Formula & Space group & System & Functional & Remark & Result \\
\hline
bixbyite In2O3 & Ia-3 & Li incorporated on the In sublattice (LiIn), In site with C2 point symmetry, q = +1, N_unpaired = 1, no scattering by free carriers, 1×10²⁰ defects per cm³ & r2SCAN + T-matrix and Boltzmann transport & this method missed its lab check on dopants that give free carriers; leaves out scattering by the defect's spin or reorientation; rough, as an atom is too loosely held to be harmonic & average inverse relaxation time for phonon-defect scattering at 0.5 THz (mass term only) 0.013 ns⁻¹; average inverse relaxation time for phonon-defect scattering at 1 THz (mass term only) 0.20 ns⁻¹; average inverse relaxation time for phonon-defect scattering at 1.5 THz (mass term only) 0.91 ns⁻¹; average inverse relaxation time for phonon-defect scattering at 2 THz (mass term only) 2.6 ns⁻¹; average inverse relaxation time for phonon-defect scattering at 3 THz (mass term only) 11 ns⁻¹; average inverse relaxation time for phonon-defect scattering at 4 THz (mass term only) 36 ns⁻¹ \\
α-Ga2O3 & R-3c & Fe on Ga's site, charge +2, 3 unpaired electrons, no free-carrier scattering, 1e20 defects/cm³ & PBEsol (partly with r2SCAN force constants) + T-matrix and Boltzmann transport & the same calculation in r2SCAN missed its lab check on dopants that give free carriers; leaves out scattering by the defect's spin or reorientation & average inverse relaxation time for phonon-defect scattering at 1.5 THz (mass term only) 0.011 ns⁻¹; average inverse relaxation time for phonon-defect scattering at 2 THz (mass term only) 0.039 ns⁻¹; average inverse relaxation time for phonon-defect scattering at 3 THz (mass term only) 0.28 ns⁻¹; average inverse relaxation time for phonon-defect scattering at 4 THz (mass term only) 2.0 ns⁻¹; average inverse relaxation time for phonon-defect scattering at 6 THz (mass term only) 4.5 ns⁻¹; average inverse relaxation time for phonon-defect scattering at 8 THz (mass term only) 6.1 ns⁻¹ \\
zinc blende AlAs & F-43m & Ni incorporated on the Al sublattice (NiAl), neutral defect with 3 unpaired electrons, concentration 1 × 10²⁰ cm⁻³ & r2SCAN + T-matrix and Boltzmann transport & this method missed its lab check; leaves out scattering by the defect's spin or reorientation & average inverse relaxation time for phonon-defect scattering at 0.5 THz (mass term only) 0.0029 ns⁻¹; average inverse relaxation time for phonon-defect scattering at 1 THz (mass term only) 0.054 ns⁻¹; average inverse relaxation time for phonon-defect scattering at 1.5 THz (mass term only) 0.38 ns⁻¹; average inverse relaxation time for phonon-defect scattering at 2 THz (mass term only) 2.2 ns⁻¹; average inverse relaxation time for phonon-defect scattering at 3 THz (mass term only) 15 ns⁻¹; average inverse relaxation time for phonon-defect scattering at 4 THz (mass term only) 8.8 ns⁻¹ \\
zinc blende GeSi & - & S incorporated on the Ge sublattice (SGe), ordered cell, neutral defect density 1e20 cm⁻³ & HSE06 (partly with r2SCAN force constants) + T-matrix and Boltzmann transport & the same calculation in r2SCAN missed its lab check; rough, as its electronic state depends on the k-points; the real, disordered material conducts heat much less well; rough, as a distortion around the defect is nearly unstable; the force constants are rough & average inverse relaxation time for phonon-defect scattering at 0.5 THz (mass term only) 0.0029 ns⁻¹; average inverse relaxation time for phonon-defect scattering at 1 THz (mass term only) 0.047 ns⁻¹; average inverse relaxation time for phonon-defect scattering at 1.5 THz (mass term only) 0.25 ns⁻¹; average inverse relaxation time for phonon-defect scattering at 2 THz (mass term only) 0.90 ns⁻¹; average inverse relaxation time for phonon-defect scattering at 3 THz (mass term only) 9.1 ns⁻¹; average inverse relaxation time for phonon-defect scattering at 4 THz (mass term only) 35 ns⁻¹ \\
GaInZnO4 & R3m & La incorporated on the Zn sublattice (LaZn), modeled as ordered, q = +1 defects at 1E20/cm³, no phonon scattering by electrons or holes & r2SCAN + T-matrix and Boltzmann transport & this method missed its lab check on dopants that give free carriers; the real, disordered material conducts heat much less well & average inverse relaxation time for phonon-defect scattering at 1.5 THz (mass term only) 1.1 ns⁻¹ \\
cubic BAs & F-43m & Na on B's site, charge -2, Na relaxed off the site, like an interstitial beside a vacancy, no free-carrier scattering, 1e20 defects/cm³ & r2SCAN + T-matrix and Boltzmann transport & this method missed its lab check on dopants that give free carriers & average inverse relaxation time for phonon-defect scattering at 1.5 THz (mass term only) 0.0060 ns⁻¹; average inverse relaxation time for phonon-defect scattering at 2 THz (mass term only) 0.020 ns⁻¹; average inverse relaxation time for phonon-defect scattering at 3 THz (mass term only) 0.12 ns⁻¹; average inverse relaxation time for phonon-defect scattering at 4 THz (mass term only) 0.63 ns⁻¹; average inverse relaxation time for phonon-defect scattering at 6 THz (mass term only) 1.6 ns⁻¹; average inverse relaxation time for phonon-defect scattering at 8 THz (mass term only) 0.37 ns⁻¹ \\
wurtzite ZnO & P63mc & B on O's site, charge +3, B relaxed off the site, like an interstitial beside a vacancy, no free-carrier scattering, 1e20 defects/cm³ & HSE06 (partly with r2SCAN force constants) + T-matrix and Boltzmann transport & the same calculation in r2SCAN missed its lab check on dopants that give free carriers; from a small supercell, whose images affect the defect strongly; the force constants are rough & average inverse relaxation time for phonon-defect scattering at 1.5 THz (mass term only) 0.0043 ns⁻¹; average inverse relaxation time for phonon-defect scattering at 2 THz (mass term only) 0.013 ns⁻¹; average inverse relaxation time for phonon-defect scattering at 3 THz (mass term only) 0.094 ns⁻¹; average inverse relaxation time for phonon-defect scattering at 4 THz (mass term only) 0.10 ns⁻¹ \\
monoclinic HfO2 & P2_1/c & Co incorporated on the Hf sublattice (CoHf), 1 × 10^20 defects per cm^3, each with charge -2 and 3 unpaired electrons, no phonon scattering by free carriers & r2SCAN + T-matrix and Boltzmann transport & this method missed its lab check on dopants that give free carriers; leaves out scattering by the defect's spin or reorientation; the host's anharmonic force constants fit less well than usual & average inverse relaxation time for phonon-defect scattering at 1.5 THz (mass term only) 0.48 ns⁻¹; average inverse relaxation time for phonon-defect scattering at 2 THz (mass term only) 1.5 ns⁻¹; average inverse relaxation time for phonon-defect scattering at 3 THz (mass term only) 9.6 ns⁻¹; average inverse relaxation time for phonon-defect scattering at 4 THz (mass term only) 33 ns⁻¹; average inverse relaxation time for phonon-defect scattering at 6 THz (mass term only) 47 ns⁻¹; average inverse relaxation time for phonon-defect scattering at 8 THz (mass term only) 34 ns⁻¹ \\